| Crystal | Symmetry | Theory | Density of electronic states g(E) within roughly 0.2 eV on either side of the Fermi level [states/eV per atom] | G_Hill [GPa] | Modulus of elasticity (Hill average) [GPa] | ν_H | Longitudinal acoustic velocity (polycrystalline average) [km/s] | Polycrystalline transverse sound velocity [km/s] |
|---|---|---|---|---|---|---|---|---|
| TlNi3O6 | C2/m | DFT-PBEsol | 0.708 | 30.08 | 77.97 | 0.296 | 4.136 | 2.226 |